Compound  Symmetry  Case  Theory  Remark  Result
BiRbO₂  #166  -  revPBE+D3(BJ)  -  hole effective mass mh* harmonically averaged over directions 1.833 m₀
Si4C3Ge  Amm2  +2% uniaxial strain along [001], other dimensions held  r²SCAN  -  average nearest-neighbor distance 1.968 angstrom; min. Ge–1NN distance 2.230 angstrom; maximum distance from Ge to its first-shell neighbors 2.237 angstrom
AlGaAg₂O₄  #12  -  rSCAN  without LO-TO splitting  highest optical phonon frequency at Γ 606 cm^-1
KO₃Br  #160  -  GW (G0W0@PBE)  -  theoretical Eg (direct) 6.699 eV
Bi₂Ca₄O  #139  uniaxially strained by +3% along [001]  PBEsol  doubtful  orientationally averaged electronic relative permittivity εr,∞ 11.83; long-wavelength index of refraction (isotropic average) 3.439
HfS₂  -  free-standing 2D crystal, +1.5% in-plane uniaxial strain perpendicular to the shortest lattice vector  MACE-MPA-0 (machine-learned potential)  without LO-TO splitting  highest optical phonon frequency at Γ 321 cm^-1
SbNiO3  R3  -  PBE+U  -  net spin moment 0.00 μB/atom
fluorite-type SiO₂  -  -  PBE  -  ΔE vs. anatase 1038 meV/atom